r2SCAN run on Bi2GeO5 (Cmc21) finished: calculated density = 8.08 g/cm³, formation energy ΔEcp relative to the most competing phases = 8 meV per atom, crystal binding energy relative to isolated atoms = 4.36 eV atom⁻¹
r2SCAN run on Os2MgLiO8 (Cmmm) finished: calculated density = 6.85 g/cm³, formation energy ΔEcp relative to the most competing phases = 22 meV per atom, crystal binding energy relative to isolated atoms = 5.05 eV atom⁻¹, density of states at the Fermi level = 0.10 per eV per atom
r2SCAN run on RbGe3NbO9 (P-6c2) finished: calculated density = 4.05 g/cm³, formation energy ΔEcp relative to the most competing phases = 10 meV per atom, crystal binding energy relative to isolated atoms = 5.32 eV atom⁻¹
r2SCAN run on Na2Cu2TeO6 (C2/m) finished: calculated density = 4.88 g/cm³, formation energy ΔEcp relative to the most competing phases = -12 meV per atom, crystal binding energy relative to isolated atoms = 3.94 eV atom⁻¹
r²SCAN+rVV10 run on AlCd3Ba2 (Pma2) finished: calculated density = 5.87 g/cm³, formation energy ΔEcp relative to the most competing phases = 24 meV per atom, crystal binding energy relative to isolated atoms = 2.36 eV atom⁻¹, density of states at the Fermi level = 0.72 per eV per atom
r2SCAN run on CsCuZnS2 (Cmme) finished: calculated density = 4.36 g/cm³, formation energy ΔEcp relative to the most competing phases = 9 meV per atom, crystal binding energy relative to isolated atoms = 3.34 eV atom⁻¹; vs experiment: CsCuZnS2 (phase not stated): density = 4.78 g/cm³ (calculated from X-ray cell)
r2SCAN run on DySI (Pmmn) finished: calculated density = 4.96 g/cm³, formation energy ΔEcp relative to the most competing phases = -24 meV per atom; vs experiment: DySI (hexagonal): density = 5.23 g/cm³ (X-ray density)
r²SCAN+U run on FeTcF7 (P-1) finished: calculated density = 4.28 g/cm³
r2SCAN run on Heusler InTiCu2 (Fm-3m) finished: calculated density = 8.08 g/cm³, crystal binding energy relative to isolated atoms = 3.87 eV atom⁻¹, density of states at the Fermi level = 0.45 per eV per atom
r2SCAN run on Ca5Si2N6 (C2/m) finished: calculated density = 3.06 g/cm³, formation energy ΔEcp relative to the most competing phases = 18 meV per atom, crystal binding energy relative to isolated atoms = 5.06 eV atom⁻¹
PBE run on GaTlTe2 (I4/mcm) finished: calculated density = 6.79 g/cm³, formation energy ΔEcp relative to the most competing phases = -55 meV per atom, crystal binding energy relative to isolated atoms = 2.73 eV atom⁻¹
PBE run on CsZnSbTe (P4/nmm) finished: calculated density = 4.90 g/cm³, formation energy ΔEcp relative to the most competing phases = 205 meV per atom, crystal binding energy relative to isolated atoms = 2.12 eV atom⁻¹, density of states at the Fermi level = 0.33 per eV per atom
r2SCAN run on CuBa2SbO6 (Fm-3m) finished: calculated density = 7.01 g/cm³, formation energy ΔEcp relative to the most competing phases = 53 meV per atom, crystal binding energy relative to isolated atoms = 4.76 eV atom⁻¹, density of states at the Fermi level = 0.05 per eV per atom
r2SCAN run on NaGa2H7 (R-3c) finished: calculated density = 1.76 g/cm³, formation energy ΔEcp relative to the most competing phases = 54 meV per atom, crystal binding energy relative to isolated atoms = 2.36 eV atom⁻¹
r2SCAN run on Li2BeSi (F-43m) finished: calculated density = 1.80 g/cm³, formation energy ΔEcp relative to the most competing phases = 48 meV per atom, crystal binding energy relative to isolated atoms = 3.08 eV atom⁻¹
PBE run on Ir2USi2 (P4/nmm) finished: calculated density = 13.48 g/cm³, formation energy ΔEcp relative to the most competing phases = -78 meV per atom, crystal binding energy relative to isolated atoms = 6.81 eV atom⁻¹, density of states at the Fermi level = 1.34 per eV per atom
r2SCAN run on AgF3 (C2/c), no spin finished: calculated density = 4.79 g/cm³, crystal binding energy relative to isolated atoms = 2.53 eV atom⁻¹
r²SCAN+U run on TlCoF4 (P4/mbm) finished: calculated density = 6.29 g/cm³, formation energy ΔEcp relative to the most competing phases = 69 meV per atom
r2SCAN run on Li7Sn2 (Imma) finished: calculated density = 2.90 g/cm³, formation energy ΔEcp relative to the most competing phases = 57 meV per atom, crystal binding energy relative to isolated atoms = 2.31 eV atom⁻¹, density of states at the Fermi level = 0.26 per eV per atom; vs experiment: Li7Sn2 (Ge2Li7 type, Cmmm): density = 2.99 g/cm³
r²SCAN+rVV10 run on Na5Te3 (Fmmm) finished: calculated density = 3.14 g/cm³, formation energy ΔEcp relative to the most competing phases = 83 meV per atom, crystal binding energy relative to isolated atoms = 2.60 eV atom⁻¹
r2SCAN run on K2NiF4-type CoSr2O4 finished: calculated density = 5.58 g/cm³, crystal binding energy relative to isolated atoms = 5.11 eV atom⁻¹, density of states at the Fermi level = 0.17 per eV per atom
PBE run on CoNa3H6 (P21/c) finished: calculated density = 2.21 g/cm³, formation energy ΔEcp relative to the most competing phases = -99 meV per atom, crystal binding energy relative to isolated atoms = 2.40 eV atom⁻¹
r2SCAN run on Heusler Ru2TiAl (Fm-3m) finished: calculated density = 8.30 g/cm³, formation energy ΔEcp relative to the most competing phases = -3 meV per atom, crystal binding energy relative to isolated atoms = 6.05 eV atom⁻¹, density of states at the Fermi level = 0.88 per eV per atom
r2SCAN run on Li5NBr2 (Immm) finished: calculated density = 2.52 g/cm³, formation energy ΔEcp relative to the most competing phases = -13 meV per atom, crystal binding energy relative to isolated atoms = 3.04 eV atom⁻¹